| compound | space group | theory | result |
|---|---|---|---|
| V2AuCuO6 | R3, no. 146 | BLYP | maximum zone-centre phonon frequency ω_max of the modelled cell 735.6 1/cm |
| NH4Cl phase III | - | r2SCAN meta-GGA | maximum zone-centre phonon frequency ω_max of the modelled cell 3232 1/cm |
| CdZnS2 | P4/mmm, no. 123 | HSE06 hybrid DFT | maximum zone-centre phonon frequency ω_max of the modelled cell 286.7 1/cm |
| Pb2Y | P2_1/m, no. 11 | r2SCAN meta-GGA | maximum zone-centre phonon frequency ω_max of the modelled cell 151.3 1/cm |
| rutile HfO2 | - | r2SCAN meta-GGA | maximum zone-centre phonon frequency ω_max of the modelled cell 801.2 1/cm |
| Pb4CaSe2S3 | C2/m, no. 12 | r2SCAN meta-GGA | maximum zone-centre phonon frequency ω_max of the modelled cell 206.7 1/cm; energy relative to the composition-weighted average of CaPb4S5 and CaPb4Se5 in their I4/m forms 7.580 meV atom⁻¹ |
| NaZrO3 | C2/m | DFT (PBEsol) | maximum zone-centre phonon frequency ω_max of the modelled cell 955.6 1/cm |
| Sr2AsI | R-3m, no. 166 | r2SCAN meta-GGA | maximum zone-centre phonon frequency ω_max of the modelled cell 163.7 1/cm |
| Cd2PbSnSeTe3 | Pm, no. 6 | SevenNet-0 (machine-learned potential) | maximum zone-centre phonon frequency ω_max of the modelled cell 156.7 1/cm; energy relative to the composition-weighted average of Pb2Cd2SeTe3 and Sn2Cd2SeTe3 in their Pm forms -4.102 meV atom⁻¹ |
| Cu3Sc2YO6 | C2/m, no. 12 | HSE06 hybrid DFT | maximum zone-centre phonon frequency ω_max of the modelled cell 693.1 1/cm; energy relative to the composition-weighted average of ScCuO2 and YCuO2 in their R-3m forms 12.49 meV atom⁻¹ |
| V2SrBaO7 | C2, no. 5 | PET-MAD-S 1.6 (machine-learned potential) | maximum zone-centre phonon frequency ω_max of the modelled cell 892.6 1/cm |
| InCl2Br | Cm | vdW-DF-cx | maximum zone-centre phonon frequency ω_max of the modelled cell 265.4 1/cm |